DFT results

delafossite copper gallium oxide [#166], +1.2% axial strain in the [0001] direction; DFT (PBEsol) (remark: doubtful); lattice thermal conductivity across the c axis at 300 K 21.02 W/(m K); lattice thermal conductivity along the c axis at 300 K 41.23 W/(m K)